Computed values

CFeLiO7S (space group P2_1, #4) by r2SCAN+U shifted to the HSE06 gap => onset of direct absorption at 1 per μm 3.71 eV, calculated onset above band gap 0.39 eV, onset of direct absorption at 10 per μm 4.50 eV, direct absorption at 589 nm 0.00 per μm, efficiency of an ideal solar cell 0.5 μm thick by direct absorption 1.0 %
C26H30N12O8 (space group P-1, #2) by r2SCAN+rVV10 shifted to the HSE06 gap => onset of direct absorption at 1 per μm 3.93 eV, calculated onset above band gap 0.07 eV, onset of direct absorption at 10 per μm 5.01 eV, direct absorption at 589 nm 0.00 per μm, efficiency of an ideal solar cell 0.5 μm thick by direct absorption 0.1 %
C4H8Cd3N6O10S2 (space group P2_1/c, #14) by r2SCAN+rVV10 shifted to the HSE06 gap => onset of direct absorption at 1 per μm 6.61 eV, calculated onset above band gap 0.64 eV, onset of direct absorption at 10 per μm 6.83 eV, direct absorption at 589 nm 0.00 per μm, efficiency of an ideal solar cell 0.5 μm thick by direct absorption 0.0 %
C2H2N4O3 (space group P2_1/c, #14) by r2SCAN+rVV10 shifted to the HSE06 gap => onset of direct absorption at 1 per μm 3.27 eV, calculated onset above band gap 0.01 eV, onset of direct absorption at 10 per μm 3.33 eV, direct absorption at 589 nm 0.00 per μm, efficiency of an ideal solar cell 0.5 μm thick by direct absorption 2.3 %
C9H6CrO3 (space group P21/m) by r2SCAN+rVV10 shifted to the HSE06 gap => onset of direct absorption at 1 per μm 4.24 eV, calculated onset above band gap 0.06 eV, onset of direct absorption at 10 per μm 4.30 eV, direct absorption at 589 nm 0.00 per μm, efficiency of an ideal solar cell 0.5 μm thick by direct absorption 0.0 %
Al2Br2I6Ti (space group C2/m, #12) by r2SCAN+U+rVV10 shifted to the HSE06 gap => onset of direct absorption at 1 per μm 3.90 eV, calculated onset above band gap 0.90 eV, onset of direct absorption at 10 per μm 4.64 eV, direct absorption at 589 nm 0.00 per μm, efficiency of an ideal solar cell 0.5 μm thick by direct absorption 0.4 %
Gd3Mg2Sb3O14 (space group R-3m) by r2SCAN shifted to the HSE06 gap => onset of direct absorption at 1 per μm 5.00 eV, calculated onset above band gap 0.38 eV, onset of direct absorption at 10 per μm 5.79 eV, direct absorption at 589 nm 0.00 per μm, efficiency of an ideal solar cell 0.5 μm thick by direct absorption 0.0 %
beta-Li3O4P by r2SCAN shifted to the HSE06 gap => onset of direct absorption at 1 per μm 8.77 eV, calculated onset above band gap 0.76 eV, onset of direct absorption at 10 per μm 9.31 eV, direct absorption at 589 nm 0.00 per μm, efficiency of an ideal solar cell 0.5 μm thick by direct absorption 0.0 %
C17H10BrNO4 (space group P2_1, #4) by r2SCAN+rVV10 shifted to the HSE06 gap => onset of direct absorption at 1 per μm 3.57 eV, calculated onset above band gap 0.06 eV, onset of direct absorption at 10 per μm 3.60 eV, direct absorption at 589 nm 0.00 per μm, efficiency of an ideal solar cell 0.5 μm thick by direct absorption 1.0 %
CrO3Pr (space group Pnma, #62) by r2SCAN+U shifted to the HSE06 gap (remark: 4f levels left out) => onset of direct absorption at 1 per μm 4.67 eV, calculated onset above band gap 0.27 eV, onset of direct absorption at 10 per μm 5.25 eV, direct absorption at 589 nm 0.00 per μm, efficiency of an ideal solar cell 0.5 μm thick by direct absorption 0.0 %
Na2O4Se (space group Cmcm, #63) by r2SCAN shifted to the HSE06 gap => onset of direct absorption at 1 per μm 6.43 eV, calculated onset above band gap 0.86 eV, onset of direct absorption at 10 per μm 6.86 eV, direct absorption at 589 nm 0.00 per μm, efficiency of an ideal solar cell 0.5 μm thick by direct absorption 0.0 %
AmLaLiO6Sb (space group P-1, #2) by r2SCAN shifted to the HSE06 gap => onset of direct absorption at 1 per μm 3.20 eV, calculated onset above band gap 0.03 eV, onset of direct absorption at 10 per μm 3.57 eV, direct absorption at 589 nm 0.00 per μm, efficiency of an ideal solar cell 0.5 μm thick by direct absorption 2.6 %
C17H11Cl2CuN3 (space group P-1, #2) by r2SCAN+rVV10 shifted to the HSE06 gap => onset of direct absorption at 1 per μm 3.01 eV, calculated onset above band gap 0.00 eV, onset of direct absorption at 10 per μm 3.99 eV, direct absorption at 589 nm 0.00 per μm, efficiency of an ideal solar cell 0.5 μm thick by direct absorption 2.4 %
NaBaAsF6 (space group P312) by r2SCAN shifted to the HSE06 gap => onset of direct absorption at 1 per μm 5.94 eV, calculated onset above band gap 0.03 eV, onset of direct absorption at 10 per μm 6.16 eV, direct absorption at 589 nm 0.00 per μm, efficiency of an ideal solar cell 0.5 μm thick by direct absorption 0.0 %
C8H14N2O9Sr (space group C2/c, #15) by r2SCAN+rVV10 shifted to the HSE06 gap => onset of direct absorption at 1 per μm 6.11 eV, calculated onset above band gap 0.07 eV, onset of direct absorption at 10 per μm 6.22 eV, direct absorption at 589 nm 0.00 per μm, efficiency of an ideal solar cell 0.5 μm thick by direct absorption 0.0 %
MgHgBr4 (space group R-3m) by r2SCAN+rVV10 shifted to the HSE06 gap => onset of direct absorption at 1 per μm 3.77 eV, calculated onset above band gap 0.52 eV, onset of direct absorption at 10 per μm 4.14 eV, direct absorption at 589 nm 0.00 per μm, efficiency of an ideal solar cell 0.5 μm thick by direct absorption 0.6 %
C16H12CuN8 (space group C2/c, #15) by r2SCAN+rVV10 shifted to the HSE06 gap => onset of direct absorption at 1 per μm 4.42 eV, calculated onset above band gap 0.49 eV, onset of direct absorption at 10 per μm 4.52 eV, direct absorption at 589 nm 0.00 per μm, efficiency of an ideal solar cell 0.5 μm thick by direct absorption 0.0 %
HfO8S2 (space group Pnma, #62) by r2SCAN shifted to the HSE06 gap => onset of direct absorption at 1 per μm 6.29 eV, calculated onset above band gap 0.06 eV, onset of direct absorption at 10 per μm 6.60 eV, direct absorption at 589 nm 0.00 per μm, efficiency of an ideal solar cell 0.5 μm thick by direct absorption 0.0 %
F4MgSn (space group P-1, #2) by r2SCAN shifted to the HSE06 gap => onset of direct absorption at 1 per μm 4.84 eV, calculated onset above band gap 0.17 eV, onset of direct absorption at 10 per μm 4.85 eV, direct absorption at 589 nm 0.00 per μm, efficiency of an ideal solar cell 0.5 μm thick by direct absorption 0.0 %
C8H14N2O7 (space group P-1, #2) by r2SCAN+rVV10 shifted to the HSE06 gap => onset of direct absorption at 1 per μm 5.62 eV, calculated onset above band gap 0.02 eV, onset of direct absorption at 10 per μm 5.63 eV, direct absorption at 589 nm 0.00 per μm, efficiency of an ideal solar cell 0.5 μm thick by direct absorption 0.0 %
FeO7P2Sr (space group P2_1/c, #14) by r2SCAN+U shifted to the HSE06 gap => onset of direct absorption at 1 per μm 4.73 eV, calculated onset above band gap 0.50 eV, onset of direct absorption at 10 per μm 7.02 eV, direct absorption at 589 nm 0.00 per μm, efficiency of an ideal solar cell 0.5 μm thick by direct absorption 0.0 %
C8H28Cu2N12O6S6 (space group P-1, #2) by r2SCAN+rVV10 shifted to the HSE06 gap => onset of direct absorption at 1 per μm 3.61 eV, calculated onset above band gap 0.32 eV, onset of direct absorption at 10 per μm 4.24 eV, direct absorption at 589 nm 0.00 per μm, efficiency of an ideal solar cell 0.5 μm thick by direct absorption 0.6 %
CaAl2Cl8 (space group I41/acd) by r2SCAN+rVV10 shifted to the HSE06 gap => onset of direct absorption at 1 per μm 7.30 eV, calculated onset above band gap 0.37 eV, onset of direct absorption at 10 per μm 7.55 eV, direct absorption at 589 nm 0.00 per μm, efficiency of an ideal solar cell 0.5 μm thick by direct absorption 0.0 %
F6HfRb2 (space group P4_2/mnm, #136) by r2SCAN shifted to the HSE06 gap => onset of direct absorption at 1 per μm 9.14 eV, calculated onset above band gap 0.33 eV, onset of direct absorption at 10 per μm 10.06 eV, direct absorption at 589 nm 0.00 per μm, efficiency of an ideal solar cell 0.5 μm thick by direct absorption 0.0 %
CuO6P2 (space group C2/c, #15) by r2SCAN shifted to the HSE06 gap => onset of direct absorption at 1 per μm 4.62 eV, calculated onset above band gap 0.01 eV, onset of direct absorption at 10 per μm 5.22 eV, direct absorption at 589 nm 0.00 per μm, efficiency of an ideal solar cell 0.5 μm thick by direct absorption 0.0 %
Mn2OCl2 (space group Fddd) by r2SCAN+U shifted to the HSE06 gap => onset of direct absorption at 1 per μm 4.06 eV, calculated onset above band gap 0.43 eV, onset of direct absorption at 10 per μm 4.76 eV, direct absorption at 589 nm 0.00 per μm, efficiency of an ideal solar cell 0.5 μm thick by direct absorption 0.0 %
C8H18N2NiO6 (space group P2_1, #4) by r2SCAN+rVV10 shifted to the HSE06 gap => onset of direct absorption at 1 per μm 6.15 eV, calculated onset above band gap 0.40 eV, onset of direct absorption at 10 per μm 7.38 eV, direct absorption at 589 nm 0.00 per μm, efficiency of an ideal solar cell 0.5 μm thick by direct absorption 0.0 %
BaLa2MgO5 (space group Immm, #71) by r2SCAN shifted to the HSE06 gap => onset of direct absorption at 1 per μm 4.53 eV, calculated onset above band gap 0.50 eV, onset of direct absorption at 10 per μm 5.17 eV, direct absorption at 589 nm 0.00 per μm, efficiency of an ideal solar cell 0.5 μm thick by direct absorption 0.0 %
Cl6InSrTl (space group P-31c, #163) by r2SCAN+rVV10 shifted to the HSE06 gap => onset of direct absorption at 1 per μm 4.37 eV, calculated onset above band gap 0.13 eV, onset of direct absorption at 10 per μm 4.50 eV, direct absorption at 589 nm 0.00 per μm, efficiency of an ideal solar cell 0.5 μm thick by direct absorption 0.0 %
Br2FRbSn (space group P2_1/m, #11) by r2SCAN+rVV10 shifted to the HSE06 gap => onset of direct absorption at 1 per μm 3.64 eV, calculated onset above band gap 0.04 eV, onset of direct absorption at 10 per μm 4.24 eV, direct absorption at 589 nm 0.00 per μm, efficiency of an ideal solar cell 0.5 μm thick by direct absorption 0.7 %
AcCs2IO6 (space group R-3m, #166) by r2SCAN shifted to the HSE06 gap => onset of direct absorption at 1 per μm 4.73 eV, calculated onset above band gap 0.68 eV, onset of direct absorption at 10 per μm 5.10 eV, direct absorption at 589 nm 0.00 per μm, efficiency of an ideal solar cell 0.5 μm thick by direct absorption 0.0 %
B2Ce3Cl3O6 (space group P6_3/m, #176) by r2SCAN+U shifted to the HSE06 gap => onset of direct absorption at 1 per μm 4.60 eV, calculated onset above band gap 0.05 eV, onset of direct absorption at 10 per μm 6.82 eV, direct absorption at 589 nm 0.00 per μm, efficiency of an ideal solar cell 0.5 μm thick by direct absorption 0.0 %